- wurtzite GaN (space group P6_3mc), substitutional As impurity at the N site complexed with a native Ga interstitial (As(N)–Ga(i)), q = +1: r²SCAN (remark: such values missed their lab check, which had only other elements) initial-state Ga 2p binding-energy shift from the perfect crystal (mean over 2 atoms 3.7 Å from the defect's centre) 0.33 eV
- cubic GaAs, arsenic–gallium divacancy (V(As)–V(Ga)), q = 0: r²SCAN (remark: such values missed their lab check, which had only other elements; one k-point can split like atoms by about 0.3 eV) initial-state Ga 2p binding-energy shift from the perfect crystal (mean over 3 atoms 3.6 Å from the defect's centre) 0.73 eV, initial-state Ga 2p binding-energy shift from the perfect crystal (mean over 6 atoms 4.1 Å from the defect's centre) -0.22 eV, initial-state Ga 2p binding-energy shift from the perfect crystal (mean over 3 atoms 4.9 Å from the defect's centre) -0.30 eV
- monoclinic Ga2O3, substitutional Sn impurity at the Ga site (Sn(Ga)), q = +1, 6-fold coordinated Ga site, host Ga–O bond lengths 1.94–2.07 Å: r²SCAN (remark: such values missed their lab check, which had only other elements) initial-state Ga 2p binding-energy shift from the perfect crystal (mean over 2 atoms 3.1 Å from the defect's centre) 0.46 eV, initial-state Ga 2p binding-energy shift from the perfect crystal (mean over 2 atoms 3.2 Å from the defect's centre) 0.46 eV, initial-state Ga 2p binding-energy shift from the perfect crystal (mean over 4 atoms 3.4 Å from the defect's centre) 0.40 eV